- a-InZnO (In:Zn = 5:1), O atom (neighbours In at 2.10 Å (which has 5 O), In at 2.14 Å (5 O), In at 2.19 Å (5 O); 3.18 Å from the defect) at an O vacancy (charge +2; the missing O was bonded to 3 In; nearest metals In at 2.3 Å, In at 2.5 Å, In at 3.2 Å, In at 3.6 Å and In at 3.7 Å), 1 eV broadening, energy scale calibrated to ZnO's measured peak: r²SCAN with half a core hole (remark: such values missed their lab check; a learned potential made the glass; includes a lasting rearrangement of the glass) O K-edge XAS peak position (5th of 5 peaks) 545.2 eV
- MgO (Fm-3m), Li on Mg's site, charge +1, spin 1, about Cs symmetry, nucleus: Mg with 6 O at 2.01 to 2.23 Å, 2.23 Å from the atom with the most spin, mean of 2 alike: PBEsol on HSE06 geometries (remark: HSE06, which gave the structure, may spread the hole too far; the isotropic part lacks core polarization) A_iso(²⁵Mg) 1.16 MHz, anisotropic ²⁵Mg hyperfine coupling constant b (A∥ = a + 2b) -0.17 MHz
- beta-gallia (C2/m), W_Ga center, charge +1, spin 1, on the Ga site with 6 O at a mean 2.00 Å, about C1 symmetry, nucleus: Ga with 6 O at 1.91 to 2.14 Å, 3.16 Å from the atom with the most spin: r²SCAN on HSE06 geometries CQ(⁶⁹Ga) 12.0 MHz, integrated spin magnetization in the atom's Voronoi volume 0.011 electrons
- TiN (titanium mononitride) (Fm-3m), C at a vacancy trap on the N sublattice: RPBE on rescaled r²SCAN geometries (remark: not checked against measurements) log10 of the vacancy concentration per host atom required to trap 50% of the C at 100 °C -85.1, log10 of the vacancy concentration per host atom required to trap 50% of the C at 400 °C -46.8, log10 of the vacancy concentration per host atom required to trap 50% of the C at 800 °C -29.1
- amorphous Ga-Zn oxide (Ga:Zn = 1:2), O atom (bonded to 1 Ga and 3 Zn; 3.34 Å from the defect) at interstitial H (charge +1; as a hydroxyl; nearest metals Zn at 2.5 Å, Ga at 2.5 Å, Zn at 2.6 Å, Zn at 2.9 Å and Zn at 3.1 Å): HSE06 on r²SCAN geometries (remark: such values missed their lab check; a learned potential made the glass) ¹⁷O C_Q -2.82 MHz
- amorphous In-Ga-Zn oxide (In:Ga:Zn = 3:2:1), O atom (bonded to 1 In, 1 Ga and 2 Zn; 3.87 Å from the defect) at interstitial H (charge +1; as a hydroxyl; nearest metals Ga at 2.5 Å, In at 2.6 Å, In at 2.8 Å, In at 3.1 Å and In at 3.3 Å): HSE06 on r²SCAN geometries (remark: such values missed their lab check; a learned potential made the glass) ¹⁷O C_Q -2.50 MHz
- CH2CHNH2 adsorbate on Ni2Al3(10-11), Al-terminated: optB88-vdW//rev-vdW-DF2 (remark: the same calculation in rev-vdW-DF2 missed its lab check on binding energies) adsorption free energy in the harmonic approximation at 200 °C and 10 Pa -0.95 eV, adsorption free energy in the harmonic approximation at 300 °C and 10 Pa -0.66 eV, adsorption free energy in the harmonic approximation at 400 °C and 10 Pa -0.37 eV
- AlCl3* → AlCl2* + Cl* on the Al-terminated Al3Ti(110) surface with 3.6 CH3CH(CH3)O/nm² preadsorbed, 1.4 nm² cell: rev-vdW-DF2 (remark: this method missed its lab check on clean surfaces' barriers; the layer rearranges into a higher form than its reference, and a lower one may exist; no saddle was found on the path) highest energy on the proposed pathway, relative to the vapor-phase reactant -1.79 eV, coverage-induced shift of the proposed path's energy maximum (vs. clean surface, gas-phase reference) 0.03 eV
- bare In0.5Ga0.5As(110), etch step *AsH2 + *AsH → *As + AsH3(g) (AsH3 forming from AsH2 and a neighbouring AsH; once the site has reacted with 3 HCl), 1.46 nm² cell: r²SCAN+rVV10 (remark: the alloy is an ordered stand-in; the saddle covers only a later part of the step; charges from the smooth valence density) transition-state Bader charge q of the reacting gallium atom 0.71 e, transition-state Bader charge q of the reacting indium atom 0.88 e, transition-state Bader charge q of the reacting hydrogen atom 0.01 e
- AlCl3/Ni(111): detailed balance with unit sticking on r²SCAN+rVV10//rev-vdW-DF2 (remark: the same calculation in rev-vdW-DF2 missed its lab check on binding energies; some starts fell apart, so it may be short-lived) log₁₀ of the desorption rate coefficient in s⁻¹ at 200 °C -7.1, log₁₀ of the desorption rate coefficient in s⁻¹ at 300 °C -3.1, log₁₀ of the desorption rate coefficient in s⁻¹ at 400 °C -0.3
- alpha-cristobalite SiO2 (101) surface carrying 4.9 × 10¹⁴ single silanols/cm², gain peak (mostly the umbrella of CH3 bonded to C) in the infrared difference spectrum (after less before, reacting groups only, field normal to the surface, 20 cm-1 line width) of the step O-H* + SiMe3(NEt2) → O-SiMe2(NEt2)* + CH4, 1.6 nm² cell: r²SCAN+rVV10 (remark: such values missed their lab check in r2SCAN+rVV10; the product may have lower forms) harmonic frequency 1396 cm^-1
- Hf0.25Zr0.75O2:Al (Pca2₁, 6.25% cation-site substitution, 1.56% of O sites vacant for charge balance), stress-free, one quasi-random Zr23Hf7Al2O63 cell, uniform polarization reversal with oxygen crossing the cation planes, through Pbcm: r²SCAN+rVV10 volume per cation site (TS) 32.58 Å³, computed VBM–CBM gap (at the transition state) 3.78 eV
- HfO2 (hafnium dioxide) (Pca21), Ti_Hf–H_i, in its lowest form at each charge: DD-r²SCAN (remark: not checked against measurements) relaxation volume for q = +1, EF at the VBM -3.4 Å³, relaxation volume in charge state +1 with the Fermi level at the conduction band minimum -1.6 Å³, gradient of formation energy against tensile biaxial strain, (001) plane, charge +1, p-type limit (EF at VBM) 92 meV/%, strain coefficient of the formation energy for uniaxial stress along [100], tension positive, charge state q = +1, EF = VBM 2 meV/%
- clean β-Si3N4(10-10) surface, etch step *NH + HCl(g) → Cl (on 1 Si) + *NH-H (HCl splitting its H-Cl bond; once the site has reacted with 1 HCl), 1.32 nm² cell: RPBE//r²SCAN+rVV10 (remark: not checked against measurements; other bonds change too) relative energy of the product (separated reactants = 0) -3.54 eV
- gaseous Se(NH2)(NEt2)⁺, doublet, cation of: amido(diethylamido)selenium: ωB97X-D3(BJ) (remark: the ion is at best metastable) zero-point energy 4.542 eV
- Ag_3/C54-TiSi2(001) (bare), lowest form found, including any reaction with the surface: DFT-PBEsol (remark: the same calculation in r2SCAN+rVV10 missed its lab check; may include a change of the surface itself; it reacts with the surface, and a lower structure may well be missing; the thin slab distorts; the surface is metastable, as it has a lower form) energy gain per atom on clustering of isolated adatoms (positive if clustering is favourable) -0.21 eV, formation energy per atom with respect to bulk metal 0.26 eV, Eb = (E_slab + n E_atom − E_cluster/slab)/n 2.83 eV
- the reaction HCOOH* → CHOH* + O* on Ru(10-15) precovered with 1.2 dmbd per nm², 1.69 nm² cell, dmbd: 2,3-dimethylbutadiene: harmonic transition-state theory on rev-vdW-DF2 (remark: this method missed its lab check on clean surfaces' barriers; any barrier to entering the layer is left out) decadic logarithm of the reactive sticking coefficient at 300 °C in the absence of blocking by the layer 0.0
- Zr(C10H14N2O8)(H2O)2²⁺ (aq), dodecahedral, singlet, ligand bound by 2 amine N and 4 carboxyl O, protonated at carboxyl O ×2; ligand, in any protonation state: ethylenediaminetetraacetate: ωB97M-V/SMD//B3LYP-D4 with no outer waters lowest Zr–O(carboxyl) Wiberg bond index 0.37, largest Wiberg bond index between Zr and a carboxyl O of the ligand 0.63, minimum Zr–N(amine) Wiberg bond order 0.34, highest Wiberg bond order from Zr to the ligand's amine N 0.35, WBI_min(Zr–OH2) 0.34, max. WBI(Zr–OH2) 0.38
- ClF3 adsorbed on GaN(0001), with NH2 on three in four of the top Ga atoms and NH3 on the rest, coverage 0.95 per nm², intact: RPBE-D3//r²SCAN+rVV10 (remark: not checked against measurements; the slab has an unscreened polarization field; at best metastable, as a reacted form is lower in r2SCAN+rVV10) Ead (negative values indicate attraction to the surface) -0.94 eV
- antipolar orthorhombic (Pbca) ZrO2 co-doped with 3.12 cat.% Sr and 3.12 cat.% W, stress-free, one quasi-random Zr30SrWO64 cell: r²SCAN+rVV10 Bader charge of Sr (average) 1.59 e, Bader charge of Zr (average) 2.69 e, Bader charge of W (average) 3.14 e, Bader charge of O (average) -1.33 e
- single Mo adatom at an A step (with a square microfacet) of Pd(111): r²SCAN+rVV10 (remark: this method missed its lab check on barriers; the adatom is metastable, as it's lower once it enters or rearranges the surface; functionals disagree on its spin; the slab's magnetism may be an artefact) activation energy for adatom hopping on the upper terrace 0.058 eV, ledge diffusion barrier, hopping at the foot of the step 0.746 eV, energy barrier for an adatom at the upper step edge to hop down to the lower terrace 0.791 eV, step-edge (Ehrlich–Schwoebel) barrier for interlayer hopping, descent saddle minus terrace saddle 0.733 eV, step-down diffusion barrier via atomic exchange, relative to the upper-edge site 0.161 eV, EES (exchange), descent saddle relative to terrace saddle 0.103 eV
- decomposition CH3N(CH2)CH2* → CH3NCH2* + CH2* on θ-CuAl2(101) with Al/Cu termination: RPBE//rev-vdW-DF2 energy barrier for the surface reaction from the adsorbed initial state 1.23 eV
- a free-standing (101) film of 8 cation layers cut from polar orthorhombic (Pca21) Hf0.5Zr0.5O2, polar axis c, Hf and Zr in alternate planes, at +1.5% biaxial strain, with 1 × (OH⁻ added on the positive face and H⁺ added on the negative face) per 38 Å² cell: HSE06 on r²SCAN+rVV10 geometries (remark: not checked against measurements; the bare film is only metastable; sensitive to the arrangement of H) ionisation potential shift relative to the clean slab (measured from the bulk valence band maximum, averaged over the two faces) 0.19 eV
- NbP (I41md), free-standing 0.67 nm thick (100) film, 4 atomic layers, with 2.6 H atoms/nm² adsorbed in an ordered layer on the top face: RPBE on rescaled r²SCAN geometries (remark: not checked against measurements) adsorption energy per H atom relative to ½ H2 (negative = bound, no ZPE) -1.09 eV